DFT results

Ag_Si in 4H-SiC (Si(h) site, total magnetization 3 μ_B (q = 0) and 2 μ_B (q = -1)) was studied in HISS (remark: the spin is unsure), where its mass-weighted atomic displacement between the relaxed 0 and -1 charge states equals 0.81 amu^½ Å and its largest shift in atomic position between the relaxed 0 and -1 charge states equals 0.05 Å.

Rh_Ge in Ge (total magnetic moment 1 μB for q = 0 and 0 μB for q = -1) was studied in HISS, where its mass-weighted atomic displacement between the relaxed 0 and -1 charge states equals 3.59 amu^½ Å and its largest shift in atomic position between the relaxed 0 and -1 charge states equals 0.17 Å.

missing O atom near the interface of amorphous Al2O3 with amorphous InGaZnO4 (site in the amorphous InGaZnO4 film, 2.4 Å off interface 1, bonds to 2 gallium and 1 zinc) was studied in HSE06 (remark: one site in one model; one charge is only metastable; the glass itself may hold the carrier; a nearby site is lower; a lower state of another sort isn't counted; not converged with the cell's size; a lower structure may be missing; this method missed its lab check; includes rebonding), where its ΔQ between the relaxed geometries of charge states +2 and 0 equals 17.6 amu^½ Å.

Within HSE06, Re_Zr in monoclinic ZrO2 (net magnetization 0 μB (q = -3), 1 μB (q = -4), metastable geometry for q = -3) (remark: one charge is never the lowest (negative U)) is found to have a mass-weighted atomic displacement between the relaxed -3 and -4 charge states of 2.49 amu^½ Å and a largest shift in atomic position between the relaxed -3 and -4 charge states of 0.18 Å.

Ag_Ti in rutile TiO2 (net magnetization 0 μB (q = -1), 1 μB (q = -2), metastable geometry for q = -2) was studied in DD-r2SCAN (remark: the spin is unsure; depends on the cell's size), where its mass-weighted atomic displacement between the relaxed -1 and -2 charge states equals 2.86 amu^½ Å and its largest shift in atomic position between the relaxed -1 and -2 charge states equals 0.26 Å.

Within DD-r2SCAN, interstitial W in wurtzite GaN [P63mc] (net spin 2 μB at charge +2 and 1 μB at charge +1, in a metastable form at charge +1) is found to have a mass-weighted atomic displacement between the relaxed +2 and +1 charge states of 2.26 amu^½ Å and a largest shift in atomic position between the relaxed +2 and +1 charge states of 0.17 Å.

Ge on Si's site next to a vacancy of Si in diamond cubic Si [Fd-3m] (net spin 0 μB at charge +2 and 1 μB at charge +1) was studied in r2SCAN (remark: one charge would lose its carrier to a band), where its mass-weighted atomic displacement between the relaxed +2 and +1 charge states equals 1.92 amu^½ Å and its largest shift in atomic position between the relaxed +2 and +1 charge states equals 0.16 Å.

A vacancy of La in hexagonal La2O3 [P-3m1] (net spin 0 μB at charge -1 and 1 μB at charge -2, in a metastable form at charge -2) was studied in r2SCAN (remark: one charge is never the lowest (negative U)), where its mass-weighted atomic displacement between the relaxed -1 and -2 charge states equals 4.93 amu^½ Å and its largest shift in atomic position between the relaxed -1 and -2 charge states equals 0.84 Å.